DFT (r2SCAN) predicts that a pair made of a Si vacancy and F in an interstitial position in diamond cubic elemental silicon (Fd-3m) (net spin 1 μB at charge 0 and 2 μB at charge -1) (remark: the spin is unsure; the carrier changes its orbital on the way; from an extrapolated curve; such barriers missed their lab check, and real ones can be far lower) has a height of the crossing point above the initial-state minimum in the configuration coordinate diagram, hole capture at q = -1 of 0.94 eV.
hybrid DFT (HSE06) gives interstitial Si in beta-Si3N4 (P63/m) (net spin 0 μB at charge 0 and 1 μB at charge -1) (remark: the spin is unsure; a lower electronic state was found; one vibration describes it poorly; from an extrapolated curve; such barriers missed their lab check, and real ones can be far lower) a ΔE<sub>b</sub> for electron capture, q = 0 (classical, from potential energy curves along the configuration coordinate) of 0.02 eV.